Calculated properties

PBEsol on HSE06 geometries predicts that Sc in an interstitial position in diamond cubic Si (charge +1, spin 1, about C3v symmetry, nucleus: Sc with 10 Si at 2.50 to 2.82 Å, part of the defect and with the most spin) (remark: the ground state is unsure) has a spin density integrated over the atom's Voronoi cell of 0.367 electrons.